Computed values

## bare Cu(111), tetrakis(dimethylamido)hafnium adsorbed on a full inhibitor layer of octylphosphonic acid (bound by OctPO3H2 → PC8H18O3* + ½ H2; 5.4 per nm²), 1.48 nm² cell
r²SCAN+rVV10 results
shortest Hf–H distance between the molecule and an inhibitor (Hf in the molecule, H in the inhibitor): 3.30 Å
height of the precursor Hf atom above the topmost heavy atom of the undisturbed layer: 3.9 Å
adsorbate net charge from Bader analysis: 0.01 e

## bare Ru(0001), tetrakis(dimethylamido)hafnium adsorbed on a full inhibitor layer of diethyl disulfide (bound by Et2S2 → 2 C2H5S*; 2.5 per nm²), 1.57 nm² cell
r²SCAN+rVV10 results
shortest Hf–H distance between the molecule and an inhibitor (Hf in the molecule, H in the inhibitor): 3.27 Å
height of the precursor Hf atom above the topmost heavy atom of the undisturbed layer: 3.7 Å
adsorbate net charge from Bader analysis: 0.02 e

## Co native oxide surface model: wurtzite CoO(0001), 5.7 OH/nm², all bridging, tetrakis(dimethylamido)hafnium adsorbed on a full inhibitor layer of ethanol (bound by EtOH + OH* → C2H5O* + H2O; 5.7 per nm²), 1.40 nm² supercell
r²SCAN+rVV10 results
shortest Hf–H distance between the molecule and an inhibitor (Hf in the molecule, H in the inhibitor): 3.42 Å
height of the precursor Hf atom above the topmost heavy atom of the undisturbed layer: 3.4 Å
adsorbate net charge from Bader analysis: 0.01 e

## bare TaN(100), cubic phase, distorted, HfCl4 adsorbed on a full inhibitor layer of butylphosphonic acid (bound by BuPO3H2 → PC4H10O3* + ½ H2; 5.2 per nm²), 1.54 nm² supercell
r²SCAN+rVV10 results
remark: includes a change in the slab's buckling; the ideal slab's distortion is peculiar to this cell
shortest Hf–H distance between the molecule and an inhibitor (Hf in the molecule, H in the inhibitor): 3.21 Å
height of the precursor Hf atom above the topmost heavy atom of the undisturbed layer: 1.6 Å
adsorbate net charge from Bader analysis: -0.09 e

## (110) face of tungsten with a half monolayer of atomic oxygen adsorbed in threefold hollow positions (2×1 periodicity), HfCl4 adsorbed on a full inhibitor layer of butanethiol (bound by BuSH → C4H9S* + ½ H2; 5.3 per nm²), less one molecule per cell,, 1.70 nm² supercell
r²SCAN+rVV10 results
remark: the adsorbed precursor has a lower state, perhaps behind a barrier; the reference layer relaxed to a lower form
shortest Hf–H distance between the molecule and an inhibitor (Hf in the molecule, H in the inhibitor): 3.29 Å
height of the precursor Hf atom above the topmost heavy atom of the undisturbed layer: 0.8 Å
adsorbate net charge from Bader analysis: 0.01 e

## a-HfO2 (6.7 OH/nm²), HfCl4 adsorbed on a full inhibitor layer of pivalic acid (bound by tBuCOOH + OH* → C5H9O2* + H2O; 3.3 per nm²), 1.19 nm² supercell
r²SCAN+rVV10 results
remark: it binds more strongly between the inhibitors; one patch of a glass that a learned potential made
shortest Hf–H distance between the molecule and an inhibitor (Hf in the molecule, H in the inhibitor): 3.29 Å
height of the precursor Hf atom above the topmost heavy atom of the undisturbed layer: 0.7 Å
adsorbate net charge from Bader analysis: 0.01 e

## NH2/H-terminated Si(100)-(2×1) (one of each per dimer, all NH2 on the same side of the dimer row), tetrakis(dimethylamido)hafnium adsorbed on a full inhibitor layer of butanethiol (bound by BuSH + NH2* → C4H9S* + NH3; 3.4 per nm²), less one molecule per cell,, 1.18 nm² supercell
r²SCAN+rVV10 results
shortest Hf–H distance between the molecule and an inhibitor (Hf in the molecule, H in the inhibitor): 3.16 Å
height of the precursor Hf atom above the topmost heavy atom of the undisturbed layer: 1.1 Å

## Si0.5Ge0.5(100):OH,H with OH on Si and H on Ge in each dimer, alternating sides along the row, HfCl4 adsorbed on a full inhibitor layer of (dimethylamino)trimethylsilane (bound by SiMe3(NMe2) + H* → SiC3H9* + C2H7N; 3.3 per nm²), 1.22 nm² supercell
r²SCAN+rVV10 results
remark: one random arrangement of the alloy
shortest Hf–H distance between the molecule and an inhibitor (Hf in the molecule, H in the inhibitor): 3.31 Å
height of the precursor Hf atom above the topmost heavy atom of the undisturbed layer: 2.9 Å

## clean Rh(111) surface, tetrakis(dimethylamido)hafnium adsorbed on a full inhibitor layer of butanethiol (bound by BuSH → C4H9S* + ½ H2; 7.0 per nm²), less one molecule per cell,, 0.99 nm² supercell
r²SCAN+rVV10 results
remark: r2SCAN+rVV10's magnetism here may be an artefact; the reference layer relaxed to a lower form
shortest Hf–H distance between the molecule and an inhibitor (Hf in the molecule, H in the inhibitor): 3.33 Å
height of the precursor Hf atom above the topmost heavy atom of the undisturbed layer: 3.9 Å
adsorbate net charge from Bader analysis: 0.01 e

## adsorbate-free (111) surface of CoSi2 whose outermost trilayer is Si-Co-Si, tetrakis(dimethylamido)hafnium adsorbed on a full inhibitor layer of butanethiol (bound by BuSH → C4H9S* + H*; 3.6 per nm²), less one molecule per cell,, 1.10 nm² supercell
r²SCAN+rVV10 results
shortest Hf–H distance between the molecule and an inhibitor (Hf in the molecule, H in the inhibitor): 3.20 Å
height of the precursor Hf atom above the topmost heavy atom of the undisturbed layer: 0.3 Å
adsorbate net charge from Bader analysis: 0.00 e

## amorphous MoO3 with 4.1 OH per nm² (a model of molybdenum's native oxide), tetrakis(dimethylamido)hafnium adsorbed on a full inhibitor layer of butanethiol (bound by BuSH + OH* → C4H9S* + H2O; 4.1 per nm²), 1.46 nm² cell
r²SCAN+rVV10 results
remark: one patch of a glass that a learned potential made
shortest Hf–H distance between the molecule and an inhibitor (Hf in the molecule, H in the inhibitor): 3.14 Å
height of the precursor Hf atom above the topmost heavy atom of the undisturbed layer: 0.4 Å
adsorbate net charge from Bader analysis: 0.06 e